Computed values

crystal; symmetry; system; functional; remark; result
scheelite-type yttrium orthovanadate; -; (1 0 1) slab, 9.1 Å thick film; PET-OMat-S (machine-learned potential); -; surface energy 0.86 J/m²
BaNi2Cu3; Cmcm; Mn substituting for Ni, 1 in 8; vdW-DF-cx; doubtful: it includes the strain energy of another functional's geometry; substitution energy 0.55 eV
MoW2Nb3; P4mm; -; PET-OMAD-S (machine-learned potential); -; bulk modulus 207 GPa
Al5CoRu4; P4/mmm; (1 1 0) slab, 6.3 Å thick film; PBEsol; -; surface energy 2.50 J/m²
AlGa3Pt4Ca2; P-4m2; neutral Pt vacancy defect (VPt) (site 3 of 3), 30 atoms per supercell, pure elements as reference; mBEEF; doubtful: it includes the strain energy of another functional's geometry; defect formation energy 3.16 eV
AuPd3Cr; C2/c; -; r2SCAN; not the ground state; "lattice constant a 4.793 Å; lattice constant b 14.10 Å; lattice constant c 4.784 Å; density 12.24 g/cm³; mean distance to the nearest neighbour 2.760 Å; β of the conventional cell 107.5 °"
Cs4Te3Se3; P1; -; PET-OMAD-S+D3(BJ) (machine-learned potential); -; bulk modulus 22 GPa
V3NbO10; Pm; -; PET-OMAD-S+D3(BJ) (machine-learned potential); -; "shear modulus (Hill average) 39.03 GPa; Young's modulus (Hill average) 103.9 GPa; highest zone-centre vibration of the computed cell 988.4 cm⁻¹; Poisson's ratio (Hill average) 0.331; longitudinal speed of sound in a polycrystal 6.304 km/s; transverse speed of sound in a polycrystal 3.167 km/s"
Ta2Hf2Se7Te; Pm; -; optB88-vdW; -; density of states within about 0.4 eV of the Fermi level 0.376 states/eV per atom
BiSn3Cu4; Pmm2; Pb substitutional on Bi (PbBi), on 1 of 4 sublattice sites; r2SCAN; -; substitution energy -0.06 eV
CrPd8; I4/mmm; (100) surface, 12.3 Å film; PBEsol; not the ground state; computed band gap 0.00 eV
CuCo3; -; (11-20) thin film, ~7 Å thick ({110} of the parent cubic lattice); AM05; -; "density of states within about 0.2 eV of the Fermi level 1.029 states/eV per atom; spin polarisation near the Fermi level -70.06 %; largest spin moment on one atom 1.825 μB"
Ti3ZrC2S2; P3m1; -; PBEsol; -; "density of states within about 0.2 eV of the Fermi level 0.241 states/eV per atom; shear modulus (Hill average) 139.3 GPa; Young's modulus (Hill average) 335.8 GPa; elastic constant C11 344.0 GPa; elastic constant C12 96.29 GPa; elastic constant C13 115.8 GPa"
BaMgSnAs2; Cc; Ca substituting for Ba, 1 in 6; AM05; -; density of states within about 0.4 eV of the Fermi level 0.137 states/eV per atom
AlCuRh; Fmmm; -; HSE06; -; computed band gap 0.00 eV
Mo4S2Se3Te3; P1; neutral Te antisite on the S site (TeS) (site 2 of 2), 24-atom supercell; HSE06; -; "computed widest gap near the Fermi level 1.186 eV; computed gap between filled and empty levels 1.186 eV"